Simulation summary

aluminum niobate (space group P2/c), Al-site Zn, 1 in 8 by DFT-r2SCAN → lattice constant a 4.556 Å, lattice constant b 5.488 Å, lattice constant c 4.887 Å, mean distance from the doped site to its 6 nearest neighbours 2.043 Å, change in volume per atom 1.436 %
MgCd2S3 (space group Cm), neutral Cd monovacancy (site 2 of 4), 36-atom cell by SOGGA (remark: doubtful: the moment doesn't fit the electron count, so bands are partly filled on this k-mesh) → net spin moment of the cell 1.334 μB, largest spin moment on one atom 0.168 μB
SrMg2InGe (space group I4mm), neutral Sr monovacancy, 25-atom cell by WC → density of states within about 0.4 eV of the Fermi level 0.274 states/eV per atom
Ta2WCu, slab model of the (110) surface, about 9 Å thick, with Rh for the outermost Cu by HISS → work function 4.86 eV